First-principles data

PBEsol+U run on trigonal TiTl2F6 (space group No. 164), (11-20)-oriented surface, t_film = 8.8 Å finished: ionisation energy = 7.53 eV
vdW-DF-cx run on rock-salt PbTe (space group No. 225), (001)-oriented surface, t_film = 9.6 Å finished: ionisation energy = 4.59 eV; vs experiment: PbTe (Fm-3m): ionisation energy 5 eV (photoemission threshold)
PBE+U run on monoclinic CuNaO2 (space group No. 12), (100)-oriented surface, t_film = 8.6 Å finished: ionisation energy = 5.72 eV
PBE+D3 run on antifluorite K2Se (space group Fm-3m), (111) surface, 17.2 Å film finished: ionisation energy = 3.35 eV
DFT (r2SCAN) run on orthorhombic In3PAsSb (space group No. 44), (100)-oriented surface, t_film = 8.7 Å finished: ionisation energy = 4.90 eV
DFT (r2SCAN) run on rhombohedral ordered Cd0.2Zn0.8S (space group No. 160), (11-20)-oriented surface, t_film = 3.8 Å finished: ionisation energy = 6.29 eV
WC run on monoclinic ordered Ge0.5Si0.5O2 (space group No. 7), (010)-oriented surface, t_film = 14.3 Å finished: ionisation energy = 7.88 eV
DFT-PBE run on monoclinic ordered GeS0.5Te0.5 (space group No. 8), (010)-oriented surface, t_film = 12.1 Å finished: ionisation energy = 4.98 eV
DFT-PBEsol run on trigonal In2AlGa3N6 (space group No. 157), (10-10)-oriented surface, t_film = 9.9 Å finished: ionisation energy = 5.46 eV
DFT (r2SCAN) run on ordered GeS0.5Se0.5, V_S⁰ in a sheet, 32-atom supercell finished: ionisation energy = 4.55 eV
PBE+D3(BJ) run on rhombohedral InSbSe3 (space group No. 160), ultrathin sheet, 1L (remark: doubtful) finished: ionisation energy = 5.28 eV
SCAN run on rhombohedral ScSbSe2Te (space group No. 160), ultrathin sheet, 2-layer-thick film (remark: doubtful) finished: ionisation energy = 3.85 eV
PBEsol+D3 run on monoclinic BiSbTe3 (space group No. 11), ultrathin sheet, 2-layer-thick film finished: ionisation energy = 4.83 eV
DFT (LDA) run on BN, Si_B in a sheet, in-plane ε_xx = ε_yy = +1.6%, 1/16 substitution finished: ionisation energy = 4.56 eV
r²SCAN+D3(BJ)-ATM run on monoclinic WSSe (space group No. 6), ultrathin sheet, 4-layer-thick film (remark: doubtful) finished: ionisation energy = 4.48 eV
r²SCAN+D3(BJ)-ATM run on monoclinic Pt3S2Se4 (space group No. 12), ultrathin sheet, 1L finished: ionisation energy = 6.17 eV